DFT results

| Compound | Space group | Case | Theory | Result |
|---|---|---|---|---|
| InAl3P3Sb | #160 | (11-20) facet, 10.1 Å film | DFT (LDA) | E_vac − E_VBM 5.20 eV |
| MgNbCo2 | - | (110) film, about 11 Å thick | DFT-PBEsol | electronic density of states near the Fermi level (within about 0.2 eV) 0.765 states/eV per atom; highest spin magnetic moment among all atomic sites 0.001 μ_B |